Within r2SCAN on r2SCAN+rVV10 geometries, intact adsorbed SiPh(OMe)3 on a-SiO2 (4.1 OH/nm²) (surface concentration Γ = 0.69 nm⁻²) (remark: one small patch, and a learned potential made the glass; the surface is metastable, as it has a lower form) is found to have a vacuum-level shift upon adsorption (vs. the adsorbate-free surface) of -0.40 eV.
Within r2SCAN + Boltzmann transport with electron-phonon scattering, AgAuZn2 (Fm-3m) (remark: this method missed its lab check on Hall coefficients for a constant mean free path) is found to have an ordinary low-field Hall coefficient R_H at 295 K (negative for electrons) of 0.572 ×10⁻¹⁰ m³/C and a lattice-scattering-limited Hall mobility at 295 K of 8.8 cm² V⁻¹ s⁻¹.
Within DFT (r2SCAN), a Zn atom (bonded to 4 O; to 5 O without the defect; 2.21 Å from the defect) at an O vacancy (charge 0; the missing O was bonded to 2 Ga and 2 Zn; nearest metals Zn at 1.6 Å, Ga at 1.6 Å, Zn at 2.2 Å, Ga at 2.3 Å and Ga at 3.2 Å) in Ga-Zn-O in the amorphous phase (Ga:Zn at. ratio 5:1) (remark: such values missed their lab check; a learned potential made the glass) is found to have a C_Q(⁶⁷Zn) of 13.9 MHz and a quadrupolar asymmetry parameter η_Q of 0.66.
the H interstitial near the Al2O3/4H-SiC(0001) interface (3.7 Å into the amorphous Al2O3 from interface 1, the Si face, (0001), of 4H-SiC against Al2O3, bonded to 1 O at charge +1, bonded to 2 Al at charge -1) was studied in HISS (remark: one site in one model; its depth differs with its charge; the same calculation in HSE06 missed its lab check), where its effective correlation energy U for defect charge q = 0 equals -3.69 eV.
The Al_{Si}-Zn_{Si} associate in diamond cubic Si (charge -1, atom: Si with 1 Zn at 2.32 Å and 3 Si at 2.33 to 2.37 Å, 2.3 Å from the defect) was studied in HSE06 ΔSCF on r2SCAN geometries (remark: such values missed their lab check; one k-point can split like atoms by about 0.3 eV; the frozen core may make Si's shifts 10 to 20% too large), where its Si 2p core-level shift relative to the perfect crystal equals -0.87 eV.
aqueous [SeO3(OH)]⁻ (tetrahedral, singlet) was studied in ωB97M-V/SMD//B3LYP-D4 with no outer waters, where its net atomic charge of selenium from intrinsic atomic orbitals equals 2.50 e, its mean intrinsic atomic orbital (IAO) charge per oxo group equals -1.03 e, its partial charge on the hydroxide ligand from intrinsic atomic orbital analysis equals -0.40 e and its intrinsic atomic orbital (IAO) charge of the most positive hydrogen equals 0.429 e.
Al-doped tetragonal (P42/nmc) ZrO2 with Al on 6.25% of cation sites and compensating vacancies on 1.56% of O sites (ε_xx = ε_yy = 0% referred to the polar phase's (001) plane, this phase's own lowest-energy orientation, one SQS realization, Zr30Al2O63) was studied in r2SCAN+rVV10, where its mean Bader net atomic charge on aluminum equals 2.59 e, its mean Bader net atomic charge on zirconium equals 2.69 e and its mean Bader net atomic charge on oxygen equals -1.36 e.
Within ωB97M-V//ωB97X-D3(BJ), the gas-phase dissociation SOI2⁺ (rearranged) → SI2 + O⁺ (remark: not checked against measurements) is found to have a 0 K dissociation energy of 8.22 eV.
Within DFT (r2SCAN), Al2CuMg (Cmcm) (r2SCAN structure, axes a < c < b) is found to have a Sharvin conductance per unit area through the (001) plane of 0.672 ×10¹⁵ S/m², a Sharvin conductance per unit area through the (100) plane of 0.620 ×10¹⁵ S/m², a Sharvin conductance per unit area through the (010) plane of 0.489 ×10¹⁵ S/m², a Sharvin conductance per unit area through the (110) plane of 0.616 ×10¹⁵ S/m², a Sharvin conductance per unit area through the (101) plane of 0.669 ×10¹⁵ S/m² and a Sharvin conductance per unit area through the (011) plane of 0.643 ×10¹⁵ S/m².
Within B3LYP-D4/C-PCM, the first transition state in the aqueous cleavage of the Si-O bond of Si(OH)3-OHf(OH)3 (a cluster model of a silicate of Hf) by F⁻ (3 further explicit waters, etchant at 1 mol/L, associative path; at this point: Si-F forms) is found to have a length of the Si–O bond to the leaving group of 1.692 Å, an imag. freq. (abs. value) of 178 cm-1, an interatomic distance r(Si-F) for the developing bond of 2.222 Å and an angle between the forming bond and the leaving-group bond of 78 °.
Within r2SCAN ΔSCF on r2SCAN+rVV10 geometries, a C atom (bonded to 3 H and Al, and to Al of the surface; one of 3 alike) of intact adsorbed AlMe3 on bare α-Al2O3(0001) (coverage 0.73 per nm²) (remark: its lab check passed, but had no case like this; at best metastable, as a reacted form is lower) is found to have a C 1s binding energy (referenced to the vacuum level of the adsorbate-free surface, calibrated to one measured line) of 289.58 eV.
fcc Ir(110) with a flat, clean surface (125 Å² surface cell) was studied in PBEsol + Boltzmann transport (remark: the same calculation in r2SCAN missed its lab check), where its fraction of drift momentum lost in surface scattering, 1 - p (0 if specular) equals 0.488, its dρ/d(1/t) per surface in the thick-film limit, averaged over transport directions equals 3.39 μΩ cm nm, its surface-scattering contribution to the resistivity–thickness product per surface, thick-film limit, current along [1-10] equals 2.45 μΩ cm nm, its surface-scattering contribution to the resistivity–thickness product per surface, thick-film limit, current along [001] equals 4.34 μΩ cm nm, its pre-relaxation diffuseness 1 - p of electron scattering (0 if perfectly specular) equals 0.460 and its dρ/d(1/t) per surface in the thick-film limit for specularity parameter p = 0 equals 6.94 μΩ cm nm.
RuCl2(CO) on Cl-precovered Ru(0001) (5.9 Cl/nm²) (simulation cell of 1.02 nm² in the surface plane) was studied in optB88-vdW//rev-vdW-DF2 (remark: the same calculation in rev-vdW-DF2 missed its lab check on clean surfaces; an adsorbed state may be short-lived), where its formation energy (reference states: Ru(s), CH4(g), H2O(g), HCl(g), H2(g)) equals 0.76 eV and its change in adsorption energy relative to the clean surface (positive = weaker binding) equals 1.47 eV.
two H at a single O vacancy site in In2O3 in the amorphous phase was studied in DFT (r2SCAN) (remark: a learned potential made the glass; not checked against measurements; in r2SCAN it would probably ionise first at some sites), where its standard deviation σ among sites of the smallest one-hop energy barrier for converting two metal-bonded hydrogen atoms into one metal-bonded hydrogen atom and a hydroxyl at charge 0 equals 0.25 eV and its std. dev. of the lowest single-hop energy barrier over sites, H migration among metal sites, charge state 0 equals 0.48 eV.
An In atom (with a share of the trapped electrons; neighbours O at 2.10, 2.17, 2.31 and 2.33 Å; nearest metal Zn at 2.57 Å; 1.66 Å from the defect) at an O vacancy (charge 0; the missing O was bonded to 3 In and 1 Zn; nearest metals In at 1.7 Å, Zn at 1.7 Å, In at 2.3 Å, In at 2.6 Å and Ga at 3.6 Å) in amorphous InGaZnO4 (a-InGaZnO4) was studied in DFT (r2SCAN) (remark: such values missed their lab check, which had only other elements; a learned potential made the glass), where its C_Q(¹¹⁵In) equals -296 MHz and its quadrupolar asymmetry parameter η_Q equals 0.54.
the reaction of ScCl3 with HI to form ScCl2I and HCl in the gas phase was studied in collision-limit rate theory on r2SCAN-D4//ωB97X-D3(BJ) (remark: the same calculation in ωB97M-V missed its lab check on rates; no saddle was found, and the real rate may be far lower), where its log10 of an upper bound on the high-pressure-limit rate coefficient in cm³ molecule⁻¹ s⁻¹ at 100 °C equals -10.7, its log10 of an upper bound on the high-pressure-limit rate coefficient in cm³ molecule⁻¹ s⁻¹ at 200 °C equals -10.4, its log10 of an upper bound on the high-pressure-limit rate coefficient in cm³ molecule⁻¹ s⁻¹ at 300 °C equals -10.2 and its log10 of an upper bound on the high-pressure-limit rate coefficient in cm³ molecule⁻¹ s⁻¹ at 400 °C equals -10.0.
The point defect Ag_{Ga} in wurtzite GaN (P63mc, no. 186) (net magnetization 2 μB (q = 0), 1 μB (q = -1)) was studied in hybrid DFT (HSE06) (remark: such values missed their lab check), where its ΔE_rel at q = 0, initial geometry q = -1 equals 0.39 eV, its Huang–Rhys S of the final charge state 0 after a vertical transition at the geometry of charge state -1 equals 8.9, its accepting-mode phonon energy ħΩ for charge state 0, along the 0/-1 configuration coordinate equals 34 meV, its ΔE_rel at q = -1, initial geometry q = 0 equals 0.41 eV, its Huang–Rhys S of the final charge state -1 after a vertical transition at the geometry of charge state 0 equals 9.1 and its accepting-mode phonon energy ħΩ for charge state -1, along the 0/-1 configuration coordinate equals 36 meV.
Within RPBE ΔSCF on r2SCAN+rVV10 geometries, a C atom (bonded to 2 H, O and C) of intact adsorbed EtOH on clean TiN(100) surface (surface concentration Γ = 0.86 nm⁻²) (remark: not checked against measurements; the hole is probably overscreened in this small cell) is found to have a core-level C 1s binding-energy shift (relative to C bonded to 2 H, O and C in gaseous EtOH, after adding the adsorbate-free surface's work function) of -1.86 eV.
Within harmonic transition-state theory on rev-vdW-DF2, the reaction CH3CH(CH3)NC(CH3)NC(CH3)2O* → CH3CH(CH3)NC(CH3)NC(CH3)CH3* + O* on Cu(111) (remark: this method missed its lab check on barriers) is found to have a base-10 logarithm of the forward reaction rate constant in s⁻¹ at 200 °C of 3.9, a base-10 logarithm of the forward reaction rate constant in s⁻¹ at 300 °C of 5.6, a base-10 logarithm of the forward reaction rate constant in s⁻¹ at 400 °C of 6.7 and a log₁₀(k_−1/s⁻¹), reverse step, per site with θ = 1 for each reacting adsorbate, T = 300 °C of 12.8.
Within RPBE, a near-interface C dangling bond with three Si back-bonds at SiO2 on both polar faces of 4H-SiC, in model 3 (0.8 Å into the 4H-SiC from interface 2, the C face, (000-1), of 4H-SiC against SiO2, total charge 0, reaction: C-H → bare C + H in a nearby bond) (remark: one path at one site in one model; the bonds that change differ from those named; the same calculation in HSE06 missed its lab check) is found to have a forward energy barrier of 3.42 eV, a reverse activation energy of 0.29 eV and an E_FS − E_IS of 3.13 eV.
Within r2SCAN+rVV10, single Pb adatom on a free-standing pristine 1T-HfS2 monolayer (relaxed adsorption geometry) is found to have a q_Bader(Pb) of 1.08 e, a closest Pb–S distance of 2.69 Å and a closest Pb–Hf distance of 3.49 Å.
Within a collision-limit estimate on ωB97M-V//PBE0-D3(BJ), the gas-phase reaction Sc(vinyl)3 → Sc(vinyl)2 + vinyl (remark: not checked against measurements) is found to have a log10(k∞,max/s⁻¹) at 200 °C of -20.1, a log10(k∞,max/s⁻¹) at 300 °C of -13.3 and a log10(k∞,max/s⁻¹) at 400 °C of -8.5.
SiH(ads) → H(ads) + Si(ads) on δ-Ni2Si(100) (Ni-terminated, cell axes b < a < c) was studied in rev-vdW-DF2, where its Si–H distance in the transition state, breaking bond equals 1.91 Å, its ν_imag of the transition state (magnitude, slab frozen) equals 366 cm-1, its total net Bader charge of the adsorbed species in the TS geometry equals 0.32 e and its ZPE correction to the forward barrier equals -0.07 eV.
Within r2SCAN on HSE06 geometries, As on N's site in wurtzite AlN (P63mc) (charge +3, spin 1/2, about C1 symmetry, nucleus: Al with 4 N at 1.87 to 1.97 Å, 3.13 Å from the atom with the most spin) (remark: the isotropic part lacks core polarization) is found to have a ²⁷Al isotropic hyperfine coupling constant of 10.7 MHz and a ²⁷Al dipolar hyperfine coupling b (A_∥ = a_iso + 2b) of 1.24 MHz.
Hexafluoroacetylacetone (enol) adsorbed on bare tungsten(110) (lateral cell area: 1.13 nm²) was studied in r2SCAN+rVV10, where its change in the cell's dipole moment on adsorption (positive if its positive end points outward) equals 0.01 e Å, its ΔΦ equals -0.02 eV, its zero-point vibrational energy correction to E_ads equals -0.05 eV and its ΔS_ads (harmonic, 250 °C, 1 bar) equals -232 J/(mol K).
wurtzite Ga0.75Sc0.25N containing 2.08 at.% boron relative to total cations (zero pressure, one Ga35Sc12BN48 SQS) was studied in DFT (LDA) (remark: not checked against measurements), where its v_L along c at constant D equals 7.28 km/s.
gaseous SiPh(OMe)2 (name: dimethoxo(phenyl)silicon) was studied in ωB97M-V//ωB97X-D3(BJ), where its Si 3p weight in the excess-electron MO of the relaxed anion equals 48 %, its Si 3s weight in the excess-electron MO of the relaxed anion equals 24 %, its C 2p weight in the excess-electron MO of the relaxed anion equals 11 %, its O 2p weight in the excess-electron MO of the relaxed anion equals 8 % and its rms radius of the anion orbital holding the extra electron after geometry relaxation equals 1.9 Å.
Within TASK on r2SCAN geometries, the F-43m phase of InP with Mg-for-In substitution at 6.25% of the In positions (doping level 1.2×10²¹ cm⁻³) (periodically arranged neutral impurities, cell dimensions from r2SCAN+rVV10 for the undoped crystal, no spin-orbit interaction) (remark: the same calculation in HSE06 missed its lab check) is found to have a computed dopant-induced band-gap change ΔE_g between host-derived band edges of 0.125 eV.
The reaction O-H* + InMe2(dmp) → O-InMe(dmp)* + CH4 (first ligand exchange; dmp = 3-dimethylaminopropyl) on (010)-oriented β-Ga2O3 with a hydroxylated surface, 5.8 terminal and 5.8 bridge-bonded OH per nm² (1.37 nm² slab cell) was studied in ωB97M-V//r2SCAN+rVV10 (remark: not checked against measurements; other bonds change too), where its net reaction energy including product desorption, from separated reactants to separated products equals -1.66 eV, its pre-desorption reaction energy, from separated reactants to adsorbed products equals -1.92 eV and its desorption energy of the gaseous product equals 0.26 eV.
Within DFT-PBEsol, wurtzite-type ZnO with sodium substituted on 4.17% and aluminum on 4.17% of the cation sites (σ = 0, monodomain, single SQS configuration, Zn44Na2Al2O48) (remark: the same calculation in r2SCAN+rVV10 missed its lab check) is found to have a d33 of 11.8 pm/V, a d31 of -5.9 pm/V, a d15 of -13.2 pm/V and a d33,f piezo coefficient of a clamped thin film (c-axis direction) of 5.89 pm/V.
Within PBE0-D3(BJ)/SMD//B3LYP-D4, the wet-etch step in which aqueous H2PO4⁻ breaks the Ge-O bond of the SiGe oxide model Ge(OH)3-OSiH3 (3 additional explicit water molecules, 1 M etchant, associative mechanism) (remark: this method missed its lab check) is found to have a Gibbs energy change ΔG for forming the prereaction complex from the separated reactants at 25 °C of 0.8 kJ/mol, a ΔG‡(TS1) vs. separated reactants (Ge–O formation, 25 °C) of 23.0 kJ/mol, a ΔG(separated reactants → intermediate adduct) at 25 °C of 10.6 kJ/mol, a ΔG(TS2, Ge–O cleavage + H transfer) vs. separated reactants at 25 °C of 30.1 kJ/mol and a Gibbs energy ΔG of the post-reactive complex relative to the reactants at infinite separation (25 °C) of 5.8 kJ/mol.
Within ωB97M(2)//PBE0-D3(BJ), the gas-phase reaction [B(iPr)3]2 → 2 B(iPr)3 (remark: not checked against measurements; the dimer is a loose pair) is found to have a ΔH_diss(298 K) of 12.2 kJ/mol.